Crystal & Symmetry & Theory & Result \\
\hline
TlMn(PO$_4$)$_2$ & No. 148 & r2SCAN+U & atomic volume 11.8 Å³/atom \\
CaMgAu4Sn2 & R-3m & r²SCAN & first-neighbor distance r(Mg–Au) 2.77 angstrom; first-neighbor distance r(Au–Sn) 2.80 angstrom; first-neighbor distance r(Ca–Au) 3.14 angstrom \\
calcium-ferrite-type CaGa$_2$O$_4$ & No. 62 & r²SCAN & hole effective mass along c 2.6 m₀; b-axis hole mass m$_h$,b 5.2 m₀; effective hole mass parallel to a 12 m₀ \\
TlMnCl$_3$ & No. 62 & r2SCAN+U+rVV10 & electric field gradient V$_{zz}$ at Tl -4.60 ×10²¹ V/m²; (V$_{xx}$ − V$_{yy}$)/V$_{zz}$ at the Tl site 0.05; electric field gradient V$_{zz}$ at Mn 1.67 ×10²¹ V/m²; (V$_{xx}$ − V$_{yy}$)/V$_{zz}$ at the Mn site 0.90; Mn quadrupolar coupling constant C$_Q$ (absolute value) 13.3 MHz; highest NQR transition frequency for Mn 3.59 MHz \\
Li$_2$MgPt$_2$Si$_2$ & No. 166 & r²SCAN & E$_f$ -0.74 eV atom⁻¹ \\
BaAgAu$_2$Zn & No. 119 & r²SCAN & reflectivity at 450 nm 56 %; reflectivity at 550 nm 63 %; reflectivity at 633 nm 65 %; reflectivity at 650 nm 65 % \\
RhPt6Cu & C2/m & r²SCAN & electric field gradient V$_{zz}$ at Rh 0.95 ×10²¹ V/m²; (V$_{xx}$ − V$_{yy}$)/V$_{zz}$ at the Rh site 0.93; electric field gradient V$_{zz}$ at Cu 0.41 ×10²¹ V/m²; (V$_{xx}$ − V$_{yy}$)/V$_{zz}$ at the Cu site 0.82; Cu quadrupolar coupling constant C$_Q$ (absolute value) 2.17 MHz; highest NQR transition frequency for Cu 1.20 MHz \\
Cs$_3$PbGe$_2$Br$_9$ & No. 164 & r2SCAN shifted to the HSE06 gap + SOC & refractive index for 589 nm light polarised normal to the c axis 2.79; refractive index n in the crystallographic c direction at λ = 589 nm 2.81 \\
KLa$_9$Si$_6$O$_{26}$ & No. 143 & r²SCAN & E$_f$ -3.53 eV atom⁻¹ \\
Cu$_2$Ge$_2$AsP$_3$ & No. 5 & r²SCAN & mean Bader effective charge Q$_B$ of Cu 0.28 e; mean Bader effective charge Q$_B$ of Ge 0.63 e; mean Bader effective charge Q$_B$ of As -0.30 e; mean Bader effective charge Q$_B$ of P -0.51 e \\
CaZrRh & No. 129 & r²SCAN & ρλ along the worst axis 41.3 ×10⁻¹⁶ Ω m² \\
SrNb4O6 & P4/mmm & r²SCAN & mean atoms-in-molecules (AIM) basin volume for Sr 17.1 Å3; mean atoms-in-molecules (AIM) basin volume for Nb 12.4 Å3; mean atoms-in-molecules (AIM) basin volume for O 12.4 Å3 \\
K3Lu(PO4)2 & P21/m & r²SCAN & incompressibility 61 GPa \\
HfZr$_2$Co$_2$Pd$_2$As$_4$ & No. 6 & r²SCAN & n(Pd 4d) per atom summed over filled states 9.2; occupied Pd 4d band center relative to the Fermi level -3.57 eV; n(As 4s) per atom summed over filled states 1.5; occupied As 4s band center relative to the Fermi level -12.14 eV; n(As 4p) per atom summed over filled states 3.7; occupied As 4p band center relative to the Fermi level -4.28 eV \\
LuTiO$_3$ & No. 9 & r2SCAN+U & mean atoms-in-molecules (AIM) basin volume for Lu 11.5 Å3; mean atoms-in-molecules (AIM) basin volume for Ti 9.3 Å3; mean atoms-in-molecules (AIM) basin volume for O 13.4 Å3 \\
Rb$_3$PuBr$_7$ & No. 8 & r2SCAN+U & atomic volume 40.7 Å³/atom \\
VNiPt & No. 47 & r²SCAN & absorptive part of the interband relative permittivity at 0.5 eV 48; absorptive part of the interband relative permittivity at 0.75 eV 34; absorptive part of the interband relative permittivity at 1 eV 38; absorptive part of the interband relative permittivity at 1.25 eV 39; absorptive part of the interband relative permittivity at 1.5 eV 37; absorptive part of the interband relative permittivity at 2 eV 43 \\
Mg$_5$Si$_2$O$_8$F$_2$ & No. 14 & r²SCAN & mean atoms-in-molecules (AIM) basin volume for Mg 4.7 Å3; mean atoms-in-molecules (AIM) basin volume for Si 2.8 Å3; mean atoms-in-molecules (AIM) basin volume for O 15.0 Å3; mean atoms-in-molecules (AIM) basin volume for F 14.2 Å3 \\
RbGa$_3$Cl$_8$ & No. 12 & r2SCAN+rVV10 & energy separation between the two highest valence bands 0.65 eV \\
FeAsO$_4$ & No. 2 & r2SCAN+U & hole mass 3° off the c-axis 4.2 m₀; effective mass of holes at 17° to the bc-plane normal 10 m₀; hole mass 20° off [110] 19 m₀ \\
VW$_2$Mo$_3$ & No. 65 & r²SCAN & Fermi-level density of states 0.45 per eV per atom \\
BaPt$_2$Sb$_2$ & No. 12 & r²SCAN & plasma frequency 3.96 eV; rms electron group velocity at E$_F$ 5.49 ×10⁵ m/s; bulk resistivity × electron mean free path 18.9 ×10⁻¹⁶ Ω m²; ω$_p$,min 2.38 eV; maximum plasma energy ħω_p 4.57 eV; product of bulk resistivity and mean free path (ρ$_{0λ}$) along the optimal axis 13.7 ×10⁻¹⁶ Ω m² \\
Ba$_4$RhCu$_2$Zn & No. 187 & r2SCAN+rVV10 & mean Bader effective charge Q$_B$ of Ba 0.77 e; mean Bader effective charge Q$_B$ of Rh -1.18 e; mean Bader effective charge Q$_B$ of Cu -0.64 e; mean Bader effective charge Q$_B$ of Zn -0.63 e \\
MoNiIr$_2$ & No. 59 & r²SCAN & density of states at the Fermi level with spin-orbit coupling 0.63 per eV per atom \\